Calculations on AgSbTeSe [P4/mmm] with HSE06 hybrid DFT yield a calculated band gap in the presence of spin-orbit coupling of 0.00 eV.

With r2SCAN meta-GGA, we obtain for Ni9Si2Sn [P4/mmm, tetragonal] a ρλ along the worst axis of 43.5 ×10⁻¹⁶ Ω m² and a current spin polarization of 14 %.